Computed values

Ca2Al2O5 in Ima2 / HSE06 / ΔEf: -3.13 eV atom⁻¹ [expt.: Ca2Al2O5 (amorphous): formation enthalpy = -695 kcal/mol (298 K, glass)]
H5 Li4 Rh1 in I4/m, #87 / r2SCAN / modulus of elasticity in shear: 39 GPa / Young's modulus of elasticity: 92 GPa
Cr1 Ir1 O48 Sr6 Ti5 V11 in P1, #1 / r2SCAN / average volume per atom: 14.3 Å^3/atom
Al2SnO4 in Ama2 / r2SCANh / net magnetization: 0.00 μ_B/atom